Simulation summary

With r2SCAN+rVV10, we obtain for a free-standing ZrO2 slab (parent phase: polar orthorhombic Pca21, orientation: (101), cation layers: 8) (polar along c, unpassivated, lateral cell optimized, areas and face polarities as cut) (remark: this method missed its lab check; the film left that phase as it relaxed, and what it became depends on the search) a bulk-referenced out-of-plane strain between cation planes 7 and 8 (labeled from the face with positive bound polarization charge) of -28.3 %.